First-principles data

clean (110)-oriented InP surface, surface P atom (bonded to 3 In, and to Si of the adsorbate; 0.4 Å below the adsorbate-free surface's top heavy atom) beside reacted SiH2I2 (split into H2ISi (on In and P) and I (on In)), at a coverage of 0.68/nm² by r²SCAN+rVV10 (remark: other products may be lower) => shortest bond length P-In 2.57 Å, longest bond length P-In 2.66 Å, bond length P-Si (to the adsorbate) 2.21 Å